First-principles data

| Compound | Case | Method | Remark | Result |
|---|---|---|---|---|
| amorphous InGaZnO4 with a low mass density of 4.75 g cm⁻³ | O atom (bonded to 1 In, 1 Ga and 1 Zn; 3.86 Å from the defect) at an O vacancy holding one H (charge -1; as H on metal; the missing O was bonded to 2 In, 1 Ga and 1 Zn; nearest metals Ga at 1.7 Å, Zn at 2.6 Å, In at 2.6 Å, In at 3.0 Å and Zn at 3.4 Å) | LAK on r²SCAN geometries | such values missed their lab check; a learned potential made the glass; it may ionize in a larger cell; metals trap two of the electrons, and in HSE06 such forms are almost never as stable as charge +1; includes a lasting rearrangement of the glass | electric quadrupole coupling constant C_Q of the O-17 nucleus 4.79 MHz |
| a-InGaZnO (In:Ga:Zn = 10:1:1) | O atom (bonded to 4 In at 2.11 to 2.35 Å) (the higher in coupling of 2 such), non-defective cell, melt-quench realization 4 | r2SCAN meta-GGA | such values missed their lab check; a learned potential made the glass | electric quadrupole coupling constant C_Q of the O-17 nucleus 3.43 MHz; electric-field-gradient (EFG) asymmetry η 0.29 |
| a-InGaZnO (In:Ga:Zn = 1:1:2) | O atom (bonded to 1 In, 1 Ga and 1 Zn; 3.20 Å from the defect) at an O vacancy holding one H (charge +1; as H on metal; the missing O was bonded to 1 In, 1 Ga and 1 Zn; nearest metals Ga at 1.6 Å, In at 2.1 Å, Zn at 2.4 Å, Zn at 3.2 Å and Zn at 3.3 Å) | HSE06 on r²SCAN geometries | such values missed their lab check; a learned potential made the glass | electric quadrupole coupling constant C_Q of the O-17 nucleus 5.49 MHz |
| a-InGaZnO (In:Ga:Zn = 4:1:1) | O atom (bonded to 2 In and 2 Zn; 3.71 Å from the defect) at interstitial H (charge -1; as H on metal; nearest metals Zn at 1.8 Å, In at 1.8 Å, In at 2.8 Å, Ga at 2.9 Å and In at 3.0 Å) | LAK on r²SCAN geometries | such values missed their lab check; a learned potential made the glass; usually not the lowest form at this charge | electric quadrupole coupling constant C_Q of the O-17 nucleus 2.56 MHz |